DFT-r2SCAN run on Ni6In2N [Fm-3m], (111) surface, 17.3 Å film finished: WF = 4.84 eV
BEEF-vdW run on bixbyite indium sesquioxide, Re_In center (site 1 of 2), 1 in every 16 substituted (remark: doubtful: the moment doesn't fit the electron count, so bands are partly filled on this k-mesh) finished: total spin magnetic moment of the cell = 2.963 Bohr magnetons, largest atomic spin magnetic moment = 2.326 Bohr magnetons
WC run on Ti8Si [I4/mmm], (100) surface, 12.9 Å film (remark: doubtful: it includes the strain energy of another functional's geometry) finished: surface formation energy = 2.31 J/m2
PET-MAD-S 1.6 (machine-learned potential) run on HgNaF3 [R3c, No. 161] finished: min. optical phonon freq. at Γ (imag. as negative) = 75.12 cm⁻¹